Simulation summary

V2OF7 (space group Cm) / r2SCAN+U+rVV10 / effective density of valence states at 300 K 1.7e+21 per cm³ / distance to the next valence band of its spin 1.94 eV / distance to the valence top of the other spin 2.04 eV
Co2AuS4 (space group Fd-3m) / r2SCAN / permittivity at 633 nm (ε1) 8.5 / permittivity at 633 nm (ε2) 18
YZn4Ga2 (space group Cmmm) / r2SCAN / permittivity at 633 nm (ε1) -1.3 / permittivity at 633 nm (ε2) 32
SrIrIn3Ga (space group Pmma) / r2SCAN / interband ε2 (3 eV) 13 / interband ε2 (5 eV) 7.0
C7H6O5 (space group P21/c) / r2SCAN+rVV10 / energy above hull 168 meV/atom / cohesive energy 5.16 eV/atom / density 1.80 g/cm³
Mg3Ag4 (space group I4/mmm) / r2SCAN / states at the Fermi level 0.27 per eV per atom
C8H11N4NaO8 (space group P-1) / r2SCAN+rVV10 / electron mass (along a) 4.5 m_e / electron mass (at 11° from c) 33 m_e
Fe3Rh2Ir6 (space group P-1) / r2SCAN / states at the Fermi level per eV per atom of its element (Fe 3d) 0.60 / states at the Fermi level per eV per atom of its element (Rh 4d) 0.77 / states at the Fermi level per eV per atom of its element (Ir 5d) 0.76
Ca5Zn4 (space group C2/m) / r2SCAN / volume 27.7 Å³ per atom
MoFeNi (space group C2/m) / r2SCAN / energy of formation 0.12 eV per atom
LiMnIn4Se8 (space group R3m) / r2SCAN+rVV10 / magnetisation 0.13 T / spin polarisation at Fermi level 100 %
C9H14F5PSe (space group P-1) / r2SCAN+rVV10 / electrons per atom (filled shells, C 2p) 2.7 / band centre from the valence band top (filled shells, C 2p) -5.20 eV / electrons per atom (filled shells, H 1s) 0.7 / band centre from the valence band top (filled shells, H 1s) -4.86 eV / electrons per atom (filled shells, P 3p) 2.4 / band centre from the valence band top (filled shells, P 3p) -5.44 eV
Sc12Mn5C15 (space group P-62m) / r2SCAN / nearest neighbours (C–C) 1.33 Å / nearest neighbours (Mn–C) 1.76 Å / nearest neighbours (Sc–C) 2.18 Å
C8H24N6NiO4 (space group P-1) / r2SCAN+rVV10 / mean Bader charge (N) -0.60 e / mean Bader charge (H) 0.12 e / mean Bader charge (Ni) 1.16 e / mean Bader charge (C) 0.25 e / mean Bader charge (O) -0.62 e
Y3InN (space group Pm-3m) / r2SCAN / shear modulus 69.8 GPa / Young's modulus 167 GPa / Poisson ratio 0.20 / density 5.90 g/cm³ / hydrostatic bulk modulus 92.1 GPa / universal anisotropy index 0.00
FePdOTe (space group P4/nmm) / r2SCAN / shear modulus 25.6 GPa / Young's modulus 69.8 GPa / Poisson ratio 0.36 / density 7.52 g/cm³ / hydrostatic bulk modulus 79.7 GPa / universal anisotropy index 11